Simulation summary

[mBEEF] magnesium cadmium zinc selenide Mg3Cd2ZnSe6 (space group P3m1, No. 156), neutral V_Cd (site 1 of 2), 48-atom cell, from the pure elements (remark: doubtful: it includes the strain energy of another functional's geometry): E_f = 3.7 eV
[HSE06] calcium antimonide CaSb3 (space group C2/m, No. 12), neutral O_i, 32-atom cell, Sb-rich (remark: doubtful: it includes the strain energy of another functional's geometry): E_f = -2.8 eV
[r2SCAN+D3(BJ)] ordered Cd0.125Hg0.5Zn0.375Te (space group Cmm2, No. 35), neutral Zn_Hg (site 1 of 3), 32-atom cell, from the pure elements (remark: doubtful: it includes the strain energy of another functional's geometry): E_f = -0.6 eV
[PBEsol] ordered Sr0.5Ca1.5Zn (space group P4mm, No. 99), neutral V_Ca (13-fold site), 24-atom cell, from the pure elements: E_f = 1.6 eV
[PBEsol] Cs2LiYI6 (space group Fm-3m), neutral Y vacancy, 40-atom cell, from the pure elements (remark: doubtful): E_f = 8.2 eV
[r2SCAN+rVV10] TaPO5 (space group P4/nmm), neutral O interstitial, 28-atom cell, from the pure elements: E_f = 1.8 eV
[PET-MAD-S 1.6 (machine-learned potential)] hafnium tin antimonide Hf2SnSb3 (space group P-4m2, No. 115), neutral V_Sb (8-fold site), 24-atom cell, from the pure elements: E_f = 0.6 eV
[MS1] ordered Ga2Se1.5Te1.5 (space group Cm, No. 8), neutral V_Se (site 2 of 3), 30-atom cell, from the pure elements (remark: doubtful: it includes the strain energy of another functional's geometry): E_f = 2.1 eV
[r2SCAN+SOC] Sr-Mg-Sn compound SrMg2Sn4 (space group P-1, No. 2), neutral V_Mg, 28-atom cell, from the pure elements (remark: doubtful: it includes the strain energy of another functional's geometry): E_f = 0.5 eV
[r2SCAN] Ru-Pt-Cu-Al compound RuPt4Cu2Al (space group P4/mmm, No. 123), neutral Ru_Pt, 32-atom cell, from the pure elements: E_f = 0.5 eV
[PBEsol] Ta-W-Ir compound TaWIr6 (space group P-6m2, No. 187), neutral H_i, 24-atom cell, from the pure elements: E_f = 0.7 eV
[PET-OMat-S (machine-learned potential)] ordered Sn0.4Ge0.6Se0.2Te0.8 (space group Cm, No. 8), neutral Te_Ge (site 2 of 3), 30-atom cell, from the pure elements (remark: doubtful: it includes the strain energy of another functional's geometry): E_f = 1.1 eV